Calculated properties

When Zn₂Ga₃AlO₈ (R3̄m) (+1.5% (0001) biaxial strain) is calculated with DFT-PBEsol, the lattice parameter a is 5.966 Å, the lattice parameter c is 14.14 Å, the mass density is 5.656 g cm⁻³, the average distance from each atom to its closest neighbor is 1.961 Å, the minimum distance from Zn to its nearest neighbors is 1.964 Å and the longest Zn bond length in the first coordination shell is 1.995 Å.